1. Ir₄Ni (I4/m): LDA density of states within about 0.4 eV of the Fermi level 1.179 states/eV per atom
2. YNiIn2 (Cmcm): AM05 density of states within about 0.4 eV of the Fermi level 0.475 states/eV per atom
3. Ni₆SnPb (Cmmm): TM density of states within about 0.4 eV of the Fermi level 0.961 states/eV per atom
4. Sr₂CaIn₃Bi₆ (C2/m): PBEsol density of states within about 0.4 eV of the Fermi level 0.457 states/eV per atom
5. Cs4CuAu2Ag (Pmm2): AM05 density of states within about 0.4 eV of the Fermi level 0.259 states/eV per atom, energy of mixing from Cs4Au3Ag and Cs4Cu3Ag in the Pmm2 structure -11.05 meV/atom
6. SnGe4Se6 (C2/m): AM05 density of states within about 0.4 eV of the Fermi level 0.309 states/eV per atom
7. Sr₈RuIr₃ (Pm3̄m): PBEsol+SOC density of states within about 0.4 eV of the Fermi level 0.755 states/eV per atom
8. ordered Sr₀.₅Ca₀.₅Sb₂ (P1̄), (001) plane strained biaxially by -0.5%: r2SCAN density of states within about 0.4 eV of the Fermi level 0.252 states/eV per atom, energy relative to the unstrained cell 0.385 meV/atom, mean in-plane stress, positive in tension -0.403 GPa
9. ScAlB₄ (P6/mmm), superlattice, 1/1 stacking: r2SCAN+D3(BJ) density of states within about 0.4 eV of the Fermi level 0.175 states/eV per atom, Drude plasma energy (mean over directions) 5.925 eV, Drude plasma energy (in the basal plane) 5.159 eV, Drude plasma energy (along c) 7.216 eV, resistivity times mean free path, ρλ (mean over directions) 11.86 10⁻¹⁶ Ω m², resistivity times mean free path, ρλ (in the basal plane) 15.61 10⁻¹⁶ Ω m²
10. Rh₂PdAuNi₄Ge₄ (I4mm), (001) plane strained biaxially by -0.8%: PBEsol density of states within about 0.4 eV of the Fermi level 0.298 states/eV per atom, energy relative to the unstrained cell 1.484 meV/atom, mean in-plane stress, positive in tension -2.234 GPa
11. HfZr₃Ga₄Sb₄ (I4mm): r2SCAN-L density of states within about 0.4 eV of the Fermi level 0.654 states/eV per atom
12. Sc₃RuLiAg (I4/mmm): r2SCAN+rVV10 density of states within about 0.4 eV of the Fermi level 0.711 states/eV per atom, energy of mixing from Sc3RuAg2 and Sc3RuLi2 in the P4/mmm structure -25.92 meV/atom